Calculated properties

| crystal | space group | system | theory | computed least direct gap [eV] | density [g/cm³] |
|---|---|---|---|---|---|
| Sc2Cl3 | C2/m | no spin | HSEsol | 1.22 | 2.83 |